ordered Si0.5Ge2.5N4 (Pm, monoclinic), aluminum substituting for germanium (Al(Ge)) (site 5 of 5), substituted fraction x = 1/10 by DFT (LDA) (remark: doubtful: the moment doesn't fit the electron count, so bands are partly filled on this k-mesh) => total spin magnetic moment of the cell 0.586 μB, max. atomic spin moment m_s 0.234 μB
cubic KMnF3, strontium substituting for potassium (Sr(K)), substituted fraction x = 1/8 by DFT (PBEsol) (remark: doubtful) => total spin magnetic moment of the cell 0.001 μB, max. atomic spin moment m_s 4.361 μB